First-principles data

Crystal; Symmetry; Functional; Wavelength of the reflectance dip [nm]; Reflectance at the dip [%]
YAgZn4; P6/mmm; DFT-r2SCAN; 480; 44
Na2Sc2Sb2O; I4/mmm; DFT-r2SCAN; 540; 26
La4SnAs2Te; P2/m; r2SCAN+rVV10; 740; 31
KVS3; P21/m; r2SCAN+rVV10; 400; 21
TlCd3O4; Pmn21; DFT-r2SCAN; 550; 9
TaRh3Zn2; Cmmm; DFT-r2SCAN; 570; 47
YPt2B2C; I4/mmm; DFT-r2SCAN; 580; 37
Y4Cu3In; R-3m; DFT-r2SCAN; 490; 38
Mg4Sn3; Immm; DFT-r2SCAN; 630; 67
CuSnAs; P3m1; DFT-r2SCAN; 470; 61
YAuZn3; Cmcm; DFT-r2SCAN; 390; 43
Rh6In2N; Fm-3m; DFT-r2SCAN; 450; 44